Crystal, Space group, System, Functional, Remark, Result
BaPb3, R-3m, "(0001) surface, 5.7 Å film", DFT (PBEsol), -, average distance from each atom to its closest neighbor 3.302 Å; slab thickness between the outermost nuclei 3.581 Å; minimum nearest-neighbour distance 3.180 Å
CoFe, "Cmme, #67", "(010) face, t_film = 4.0 Å", DFT (PBEsol), -, average distance from each atom to its closest neighbor 2.354 Å; slab thickness between the outermost nuclei 1.957 Å; minimum nearest-neighbour distance 2.310 Å
SbAs, "R3m, #160", "(112̄0) face, t_film = 14.2 Å", r2SCAN meta-GGA, -, average distance from each atom to its closest neighbor 2.632 Å; slab thickness between the outermost nuclei 11.96 Å; minimum nearest-neighbour distance 2.571 Å
SnSi₂CGe₂, "Imm2, #44", "(100) face, t_film = 5.4 Å", DFT (PBEsol), -, average distance from each atom to its closest neighbor 2.172 Å; slab thickness between the outermost nuclei 4.812 Å; minimum nearest-neighbour distance 1.413 Å
TaWGe₂Si₂, "Amm2, #38", "(010) face, t_film = 4.6 Å", DFT (PBEsol), -, average distance from each atom to its closest neighbor 2.536 Å; slab thickness between the outermost nuclei 3.073 Å; minimum nearest-neighbour distance 2.476 Å
MgGeN2, R3m, "(11-20) surface, 9.6 Å film", DFT (PBEsol), -, average distance from each atom to its closest neighbor 1.857 Å; slab thickness between the outermost nuclei 8.546 Å; minimum nearest-neighbour distance 1.728 Å
ilmenite-type MgTiO₃, -, "(0001) face, t_film = 4.6 Å", DFT (PBEsol), -, average distance from each atom to its closest neighbor 1.899 Å; slab thickness between the outermost nuclei 3.093 Å; minimum nearest-neighbour distance 1.897 Å
Al2Cu, -, "(110) film, about 8 Å thick, with Sn for the outermost Al", DFT (PBE), -, average distance from each atom to its closest neighbor 2.508 Å; vertical distance between the top and bottom atoms 6.717 Å; minimum distance d_min from a substitution site to any atom in the rest of the slab 2.559 Å
Mg₃Au, -, "slab cut parallel to the (0001) plane, thickness ≈ 8 Å, Al substituted for the outermost Mg", DFT (PBE), -, average distance from each atom to its closest neighbor 2.737 Å; vertical distance between the top and bottom atoms 6.514 Å; minimum distance d_min from a substitution site to any atom in the rest of the slab 2.752 Å
TiTaRu₂, "P4/mmm, #123", "(110) face, t_film = 8.7 Å", DFT (PBEsol), -, average distance from each atom to its closest neighbor 2.605 Å; slab thickness between the outermost nuclei 6.690 Å; minimum nearest-neighbour distance 2.531 Å
In, Fm-3m, "(001) surface, 7.2 Å film", DFT (PBE), doubtful, average distance from each atom to its closest neighbor 3.347 Å
zinc-blende GaSb, -, "(110) face, t_film = 8.8 Å", DFT (PBE), -, average distance from each atom to its closest neighbor 2.676 Å; slab thickness between the outermost nuclei 7.162 Å; minimum nearest-neighbour distance 2.664 Å
TiTaSi₄, "F222, #22", "(110) face, t_film = 4.1 Å", DFT (PBEsol), -, average distance from each atom to its closest neighbor 2.501 Å; slab thickness between the outermost nuclei 2.323 Å; minimum nearest-neighbour distance 2.461 Å
In₂GaPAs₂, "P3m1, #156", "(112̄0) face, t_film = 4.2 Å", DFT (PBE), -, average distance from each atom to its closest neighbor 2.482 Å; slab thickness between the outermost nuclei 2.901 Å; minimum nearest-neighbour distance 2.316 Å
beta-Ga₂O₃, -, "(110) face, t_film = 9.0 Å", DFT (PBE), -, average distance from each atom to its closest neighbor 1.858 Å; slab thickness between the outermost nuclei 8.251 Å; minimum nearest-neighbour distance 1.814 Å
Ge₃C, "P6̄m2, #187", "(112̄0) face, t_film = 7.3 Å", DFT (PBE), -, average distance from each atom to its closest neighbor 2.117 Å; slab thickness between the outermost nuclei 7.028 Å; minimum nearest-neighbour distance 1.352 Å